{"compound": "Ag6ReBr12", "space_group": "R-3", "method": "r2SCAN+rVV10", "occupation n_4d per Ag atom": 9.8, "DOS-weighted average of E − E_F over occupied Ag 4d states [eV]": -2.79, "occupation n_5d per Re atom": 5.2, "DOS-weighted average of E − E_F over occupied Re 5d states [eV]": -3.27, "occupation n_4p per Br atom": 5.4, "DOS-weighted average of E − E_F over occupied Br 4p states [eV]": -2.72}
{"compound": "Ba3Sr2Cu", "space_group": "C2/m", "method": "r²SCAN", "occupation n_5p per Ba atom": 6.0, "DOS-weighted average of E − E_F over occupied Ba 5p states [eV]": -14.60, "occupation n_3d per Cu atom": 9.9, "DOS-weighted average of E − E_F over occupied Cu 3d states [eV]": -3.11}
{"compound": "Cs2LiLaAt6", "space_group": "Fm-3m", "method": "r2SCAN+rVV10", "occupation n_6p per At atom": 5.5, "occupied At 6p band center relative to the valence band maximum [eV]": -1.30}
{"compound": "Pt2MnAl", "space_group": "I4/mmm", "method": "r²SCAN", "occupation n_5d per Pt atom": 9.1, "DOS-weighted average of E − E_F over occupied Pt 5d states [eV]": -4.09, "occupation n_3d per Mn atom": 5.5, "DOS-weighted average of E − E_F over occupied Mn 3d states [eV]": -3.49, "occupation n_3p per Al atom": 2.4, "DOS-weighted average of E − E_F over occupied Al 3p states [eV]": -4.68}
{"compound": "Mg3Pd3Ga", "space_group": "R-3m", "method": "r²SCAN", "occupation n_4d per Pd atom": 9.6, "DOS-weighted average of E − E_F over occupied Pd 4d states [eV]": -3.63, "occupation n_4s per Ga atom": 1.3, "DOS-weighted average of E − E_F over occupied Ga 4s states [eV]": -6.98, "occupation n_4p per Ga atom": 2.7, "DOS-weighted average of E − E_F over occupied Ga 4p states [eV]": -3.20}
{"compound": "NbW3Mo6", "space_group": "P21/m", "method": "r²SCAN", "occupation n_4d per Nb atom": 4.1, "DOS-weighted average of E − E_F over occupied Nb 4d states [eV]": -2.56, "occupation n_5d per W atom": 4.8, "DOS-weighted average of E − E_F over occupied W 5d states [eV]": -3.01, "occupation n_4d per Mo atom": 5.2, "DOS-weighted average of E − E_F over occupied Mo 4d states [eV]": -2.84}
{"compound": "CaMgGa", "space_group": "P-62m", "method": "r²SCAN", "occupation n_4s per Ga atom": 1.7, "DOS-weighted average of E − E_F over occupied Ga 4s states [eV]": -5.92, "occupation n_4p per Ga atom": 3.5, "DOS-weighted average of E − E_F over occupied Ga 4p states [eV]": -1.40}
{"compound": "RbPbNbO4", "space_group": "P21/m", "method": "r²SCAN", "occupation n_4p per Rb atom": 6.0, "occupied Rb 4p band center relative to the valence band maximum [eV]": -8.63, "occupation n_6s per Pb atom": 1.7, "occupied Pb 6s band center relative to the valence band maximum [eV]": -5.15, "occupation n_6p per Pb atom": 1.0, "occupied Pb 6p band center relative to the valence band maximum [eV]": -2.14}
{"compound": "K3AuSe13", "space_group": "P2/c", "method": "r2SCAN+rVV10", "occupation n_3p per K atom": 6.0, "occupied K 3p band center relative to the valence band maximum [eV]": -13.50, "occupation n_5d per Au atom": 9.4, "occupied Au 5d band center relative to the valence band maximum [eV]": -4.53, "occupation n_4p per Se atom": 4.3, "occupied Se 4p band center relative to the valence band maximum [eV]": -2.91}
{"compound": "C3H8INO2", "space_group": "P21/c", "method": "r2SCAN+rVV10", "occupation n_2p per C atom": 2.5, "occupied C 2p band center relative to the valence band maximum [eV]": -5.49, "occupation n_1s per H atom": 0.5, "occupied H 1s band center relative to the valence band maximum [eV]": -6.18, "occupation n_2p per O atom": 4.5, "occupied O 2p band center relative to the valence band maximum [eV]": -4.67}
{"compound": "ordered Mg0.5Hg0.5Se", "space_group": "P3m1", "method": "r2SCAN+rVV10", "occupation n_5d per Hg atom": 10, "occupied Hg 5d band center relative to the valence band maximum [eV]": -6.37, "occupation n_4p per Se atom": 5.2, "occupied Se 4p band center relative to the valence band maximum [eV]": -2.23}
{"compound": "LuFe2O4", "space_group": "P1", "method": "r2SCAN+U", "occupation n_5d per Lu atom": 1.2, "occupied Lu 5d band center relative to the valence band maximum [eV]": -4.62, "occupation n_4f per Lu atom": 14, "occupied Lu 4f band center relative to the valence band maximum [eV]": -3.56, "occupation n_3d per Fe atom": 5.9, "occupied Fe 3d band center relative to the valence band maximum [eV]": -5.29}